Simulation summary

Task: estimate the AM05 result for Fe4Pt3Mn (Pmmm).
Answer: net magnetization 2.00 μB/atom

Task: estimate the MACE-MPA-0+D3(BJ) (machine-learned potential) result for N (nitrogen) (P-1) (uniaxially strained by -1.5% along [010]).
Answer: strain energy 0.023 meV/atom and uniaxial stress (tension positive) 0.001 GPa

Task: estimate the r2SCAN result for MgTe2 (magnesium ditelluride) (R-3m).
Answer: DOS within ~0.2 eV of EF 0.132 states/eV per atom

Task: estimate the r2SCAN result for alpha-magnesium sesquicarbide (+2% equibiaxial strain in (001)).
Answer: computed lowest direct band-gap energy E_dir 2.702 eV